Simulation summary

[r2SCAN ΔSCF] amorphous InGaZnO4 generated with a cooling rate of 270 K/ps, O atom (neighbours Zn at 1.93 Å (which has 3 O), Zn at 2.02 Å (4 O), In at 2.10 Å (5 O), In at 2.25 Å (6 O); 2.25 Å from the defect) at an O vacancy (charge +2; the missing O was bonded to 1 In and 3 Zn; nearest metals Zn at 1.9 Å, Zn at 2.1 Å, In at 2.6 Å, Zn at 2.9 Å and Ga at 3.3 Å) (remark: not checked against measurements; a learned potential made the glass; includes a lasting rearrangement of the glass; without the cell's charged background, about 0.2 eV higher per unit of positive charge): O 1s core-level binding energy shift relative to the O average in the defect-free film = 0.37 eV